HSE06 on r²SCAN+rVV10 geometries predicts that cubic zinc-blende Al₀.₈₃Sc₀.₁₇N with 4.17% of the cations substituted by La (stress-free, one quasi-random Al38Sc8La2N48 cell) (remark: this method missed its lab check) has a computed VBM–CBM gap (counting any defect levels) of 3.7 eV.